Computed values

Calculations on AlY3Mg2 (P-3m1) with r²SCAN yield a heat of formation of -0.26 eV/atom.